GGA-PBEsol gives PdAuSn (space group I4mm) a N(E) within ~0.2 eV of EF of 0.357 states/eV per atom, a Fermi velocity averaged over the Fermi surface of 9.173 10⁵ m/s, a Hill-averaged shear modulus GH of 21.68 GPa, a Young's modulus (Voigt–Reuss–Hill average) of 61.71 GPa, a second-order elastic constant C11 of 138.8 GPa and a second-order elastic constant C12 of 123.6 GPa.
r2SCAN+rVV10 gives 2H-niobium(IV) telluride a N(E) within ~0.2 eV of EF of 0.890 states/eV per atom.